First-principles data

Compound & System & Theory & Remark & Average Bader charge of the cations in cation plane 13 [e] & Average Bader charge of the cations in cation plane 14 [e] & Average Bader charge of the cations in cation plane 15 [e] & Average Bader charge of the cations in cation plane 16 [e] \\
\hline
MFM capacitor of tetragonal (P4mm) PbZr$_{0.5}$Ti$_{0.5}$O$_3$ (001) with its Rh-terminated RhAl(001) top and bottom electrodes shorted & 16 cation planes thick, ending in (Zr,Ti)O2 below and PbO above, ordered alloy, CsCl-type RhAl strained to fit the film, abrupt single-domain model, polarized away from the top interface, planes counted from the interface that the polarization points away from & r2SCAN+rVV10 & not checked against measurements; the electrode is strained by up to 5.2% & 1.40 & 2.47 & 1.40 & 2.19 \\